DFT results

crystal & space group & case & method & result \\
\hline
AsSSc$_{2}$ & P6$_{3}$/mmc & - & r²SCAN & total magnetic moment per atom 0.00 μ_B/atom \\
(0001) AgHf$_{3}$S$_{18}$Ti$_{6}$ surface & P$\bar{3}$m1 & slab: large & r²SCAN & r²SCAN adsorption energy of F 0.09 eV \\
CrRb$_{2}$Se$_{3}$ & C2/m & - & r2SCAN+rVV10 & incompressibility 18 GPa \\
O$_{9}$Sb$_{2}$Zn$_{4}$ & P$\bar{3}$c1 & - & r²SCAN & incompressibility 175 GPa \\
Ca3BiI3 & I4132 & - & r2SCAN+rVV10 & modulus of rigidity 15 GPa; Young's modulus 36 GPa \\
perovskite lanthanum vanadium trioxide & Pnma & - & r²SCAN & heat of formation -3.29 eV per atom \\
Cu17GaP9 & I-4m2 & (211) surface & r²SCAN & surface formation energy 0.89 J m⁻² \\
(311) Cs$_{2}$HfTe$_{3}$ surface & Cmcm & - & r2SCAN+rVV10 & surface formation energy 0.25 J m⁻² \\
BLi$_{2}$Ni$_{2}$ & P4/mbm & - & r2SCAN, for its lowest face & surface energy 0.70 J m⁻²; WF 2.06 eV \\
B$_{7}$Cu$_{16}$In$_{8}$Se$_{32}$Y & P$\bar{4}$ & temperature: 300 & r²SCAN & phonon thermal conductivity κ$_{ph}$ in the direction where it is highest, from the Boltzmann equation with r2SCAN at 300 K 1.01 W/m·K; isotopically pure average lattice thermal conductivity at 300 K (r2SCAN, BTE) 1.00 W/m·K; four-phonon contribution to the total scattering rate of heat-carrying phonons at 300 K (BTE, r2SCAN) 15.2 %; phonon MFP at 50% of cumulative κ$_{L}$ at 300 K from the Boltzmann transport equation with r2SCAN 49.1 nm; κ$_{L}$ along a at 300 K (BTE, r2SCAN) 0.96 W/m·K; lattice contribution to the thermal conductivity along b at 300 K (Boltzmann transport, r2SCAN meta-GGA) 0.96 W/m·K \\
Na4MgWN4 & I222 & - & HSE06 & theoretical minimum direct band gap 3.24 eV; theoretical E$_{gap}$ with SO coupling 2.90 eV; D$_{calc}$ 3.95 g/cm³; signed distance to the hull of all other phases (positive above) 49 meV/atom \\
TaIr2 & Pnma & - & r²SCAN & heat of formation -0.68 eV per atom \\
(122) Hf$_{2}$Sc$_{6}$Zr surface & Amm2 & - & PBEsol & surface formation energy 1.53 J m⁻² \\
C$_{4}$Sc$_{3}$Ti$_{3}$ & C2/m & - & r²SCAN & incompressibility 123 GPa \\
CaLa$_{7}$Si$_{8}$Te$_{24}$ & R3 & - & r2SCAN+rVV10 & total magnetic moment per atom 0.00 μ_B/atom \\
CuMn2AlO6 & C2/c & - & r2SCAN+U & heat of formation -2.01 eV per atom \\